Computed values

rhombohedral barium bismuth bromide Ba2BiBr (space group R-3m, #166) (on the lattice of Ba2BiI) was studied in GW (G₀W₀@r²SCAN), where its calculated electronic band gap equals 1.93 eV.
tetragonal KMg4PAs2 (space group P4/mmm, #123) (at 1 GPa) was studied in TASK, where its calculated electronic band gap equals 2.06 eV.